ZrAlLaO₅ (P-1) was studied in r2SCAN meta-GGA, where its E_f equals -3.61 eV/atom.